in-plane Cl diffusion in the Σ5 (310)/[001] symmetric tilt GB of BCC Mo
functional: RPBE
remark: the same calculation in r2SCAN missed its lab check
ΔE_seg (reference: most stable solute site in bulk Mo, negative = segregation favored): -1.55 eV